First-principles data

1. (001) TaNbPb surface [P4/nmm, no. 129]: DFT (r2SCAN) surface energy σ 0.20 J m-2
2. AlTiO₃ [P1̄]: DFT (r2SCAN) shear elastic modulus 124 GPa, elastic modulus 317 GPa
3. MgZnO2 [R-3m]: HSEsol net magnetic moment μ 0.00 μB/atom
4. C-type dysprosium(III) oxide: DFT (LDA) shear elastic modulus 68 GPa, elastic modulus 180 GPa [observed: shear modulus = 65 GPa (ceramic, 298 K, extrapolated to zero porosity), Young's modulus = 168 GPa (ceramic, 298 K, extrapolated to zero porosity)]
5. MgNi$_5$Ge$_3$ [P6$_3$/mcm, no. 193]: DFT (r2SCAN) net magnetic moment μ 0.00 μB/atom
6. HgPaF$_7$ [P2$_1$/m, no. 11]: r2SCAN+rVV10 crystal density 7.73 g/cm^3, energy above the convex hull of competing phases -19 meV per atom, cohesion energy 4.77 eV per atom
7. Au$_2$Ir$_3$Te$_9$ [Cmcm, no. 63]: DFT (r2SCAN) K$_0$ 80 GPa
8. HfZrSiN$_4$ [Imma, no. 74]: DFT (r2SCAN) shear elastic modulus 152 GPa, elastic modulus 378 GPa
9. RbSc$_3$Te$_5$ [C2/m, no. 12]: r2SCAN+rVV10 net magnetic moment μ 0.00 μB/atom
10. Ti$_3$In$_2$Pb [Pmma, no. 51]: DFT (r2SCAN) shear elastic modulus 47 GPa, elastic modulus 120 GPa
11. RhPO4 [C2/m], (111) surface: DFT (r2SCAN) (remark: may be polar) surface energy σ 1.15 J m-2
12. InTa$_7$Mo$_2$N$_{10}$ [P-6m2, no. 187]: r2SCAN+rVV10 shear elastic modulus 192 GPa, elastic modulus 478 GPa